First-principles data

r²SCAN gives NbRuB (Pmma) a spectrally averaged (700–1350 nm) volume-normalised absorption of a small nanosphere in water of 2.85 μm² per μm³ and a spectrally averaged (400–700 nm) volume-normalised absorption of a small nanosphere in water of 7.6 μm² per μm³. r²SCAN gives MgRh6P4 (P-6m2) a spectrally averaged (700–1350 nm) volume-normalised absorption of a small nanosphere in water of 5.8 μm² per μm³ and a spectrally averaged (400–700 nm) volume-normalised absorption of a small nanosphere in water of 11.8 μm² per μm³. r²SCAN predicts that cubic SrMoO3 (Pm-3m) has a spectrally averaged (700–1350 nm) volume-normalised absorption of a small nanosphere in water of 10.3 μm² per μm³ and a spectrally averaged (400–700 nm) volume-normalised absorption of a small nanosphere in water of 37.3 μm² per μm³.